Calculations on MgLa4Ag2Cu (C2/m) with r2SCAN yield a near-Fermi-level density of states (DOS, window half-width ≈ 0.4 eV) of 0.974 states/eV per atom.